DFT results

compound & symmetry & method & result \\
\hline
BaAl2Ge2 & I4/mmm & r²SCAN & real relative permittivity (n² − k²) at 633 nm 3.1; imaginary part of the dielectric function at 633 nm 19 \\
tetragonal ZnPt$_{2}$Sc & P4/mmm, #123 & r²SCAN & shortest Pt–Zn bond length 2.72 Å; shortest Sc–Pt bond length 2.79 Å \\
monoclinic AlFeLi$_{4}$O$_{6}$ & C2, #5 & HSE06 & calculated min. direct gap 2.86 eV \\
tetragonal Ni$_{2}$HfY & P4/mmm, #123 & r²SCAN & unscreened Drude plasma energy 4.97 eV; smallest eigenvalue of the unscreened plasma frequency tensor 3.93 eV; position of the lowest plasmon resonance 13.57 eV; fraction of incident sunlight absorbed by an opaque specimen 43 %; T$_{vis}$ of a 10 nm film 36 %; spectral width of the indefinite-permittivity range 0.00 eV \\